We ran DFT (r2SCAN) on Ru (P63/mmc) (in tension along [2-1-10], other stresses relaxed) and found that its transverse strain along [0001] at 13.8% tensile strain is -3.3 % and its transverse strain along [0001] at 15% tensile strain is -3.7 %.
When the initially bare amorphous HfO2 surface at an adsorbed HF coverage of 0.8 nm⁻² (surface unit cell of 1.20 nm²) is calculated with r²SCAN+rVV10 (remark: one patch of a glass that a learned potential made), the mean QTAIM (Bader) atomic charge in the starting surface, surface O subsequently bonded to 1 added H is -1.26 e, the post-modification mean Bader charge of surface O bound to 1 added H is -1.30 e, the dbb(O–Hf), mean over intact back bonds, before modification, surface O bonded to 1 added H is 1.986 Å and the avg. O-Hf back bond length, modified surface, intact bonds, surface O with 1 added H is 2.177 Å.